CSe2 [P42/mnm], at 0.5 GPa by PBEsol+D3(BJ) → volume per atom 24.5 Å^3/atom